Nb4CN2 (No. 139), biaxial ε_∥ = +1.5%, (001) plane / PET-OMAD-S (machine-learned potential) / mean atomic volume 12 Å³ per atom
RbH (rubidium hydride) (No. 225), fixed KH cell / r2SCAN / electron effective mass 0.46 mₑ
InGaAlP3 (indium gallium aluminum phosphide) (No. 156), biaxial ε_∥ = +2%, (10-10) plane / PET-OMat-S (machine-learned potential) / E(ε) − E(0) 7.977 meV per atom / average of the two in-plane principal stresses (tension taken as positive) 2.764 GPa
ZnSiN2 (No. 156), biaxial ε_∥ = +0.75%, (0001) plane / LAK / mean atomic volume 11 Å³ per atom
LaNiGa2 (Cmmm), at 3 GPa / PBEsol / mean atomic volume 19 Å³ per atom
TiPS4, 2D sheet / LDA / electron work function 5.1 eV
Al2ZnO4 spinel, biaxial ε_∥ = -2.4%, (001) plane / PBEsol+U / directional harmonic mean hole mass ⟨1/m_h*⟩⁻¹ 1.212 mₑ
CsNaF2 (cesium sodium fluoride) (No. 166), biaxial ε_∥ = +1.5%, (0001) plane / HSE06@PBE / theoretical E_g^dir 7.431 eV